Computed values

1. AuGeBi (P3m1): DFT-HSE06 near-Fermi-level density of states (DOS, window half-width ≈ 0.2 eV) 0.332 states/eV per atom, avg. Fermi velocity vF 10.07 10⁵ m/s
2. YPtGe (yttrium platinum germanide) (P6₃mc, No. 186): DFT-PBEsol near-Fermi-level density of states (DOS, window half-width ≈ 0.2 eV) 0.515 states/eV per atom
3. zinc silicon diarsenide (R3m, No. 160): DFT-HSE06 near-Fermi-level density of states (DOS, window half-width ≈ 0.2 eV) 0.042 states/eV per atom
4. LaNi₂P₂ (lanthanum nickel phosphide) (I4/mmm, No. 139), -1% biaxial strain in the (001) plane: v2-sregTM near-Fermi-level density of states (DOS, window half-width ≈ 0.2 eV) 0.587 states/eV per atom
5. TiAu₂ intermetallic (I4/mmm, No. 139), +0.8% uniaxial strain along [100]: DFT-PBEsol near-Fermi-level density of states (DOS, window half-width ≈ 0.2 eV) 0.615 states/eV per atom, avg. Fermi velocity vF 2.025 10⁵ m/s, spin polarization near EF 29.08 %, largest on-site spin moment 0.235 μ_B, strain-induced change in total energy -0.095 meV/atom, longitudinal stress in uniaxial tension (+) or compression (−) -0.180 GPa
6. Ir₂PtNiAl₂ intermetallic (P4mm, No. 99): AM05 near-Fermi-level density of states (DOS, window half-width ≈ 0.2 eV) 0.758 states/eV per atom
7. WIr7 (Fm-3m): DFT-HSE06 near-Fermi-level density of states (DOS, window half-width ≈ 0.2 eV) 0.485 states/eV per atom, G_VRH 269.6 GPa, isotropic Young's modulus in the Voigt–Reuss–Hill (VRH) scheme 659.3 GPa, stiffness matrix element C11 682.4 GPa, stiffness matrix element C12 253.5 GPa, stiffness matrix element C44 314.2 GPa
8. WNb₂VC₄ (tungsten niobium vanadium carbide) (Pmm2, No. 25): LAK near-Fermi-level density of states (DOS, window half-width ≈ 0.2 eV) 0.702 states/eV per atom
9. Nb2GaC MAX phase (P63/mmc), +0.8% biaxial strain in the (10-10) plane: r2SCAN+D3(BJ)-ATM near-Fermi-level density of states (DOS, window half-width ≈ 0.2 eV) 0.417 states/eV per atom, strain-induced change in total energy 2.002 meV/atom, average in-plane stress (σxx + σyy)/2 (tensile > 0) 2.816 GPa
10. ScPd4InGa2 (P4/mmm): rev-vdW-DF2 near-Fermi-level density of states (DOS, window half-width ≈ 0.2 eV) 0.460 states/eV per atom
11. T′-lanthanum copper oxide, +2% biaxial strain in the (001) plane: DFT-PBEsol near-Fermi-level density of states (DOS, window half-width ≈ 0.2 eV) 0.189 states/eV per atom, strain-induced change in total energy 11.13 meV/atom, average in-plane stress (σxx + σyy)/2 (tensile > 0) 6.195 GPa
12. Ru₃Ti₃GeSi₂ (P6̄2m, No. 189): optB86b-vdW near-Fermi-level density of states (DOS, window half-width ≈ 0.2 eV) 0.591 states/eV per atom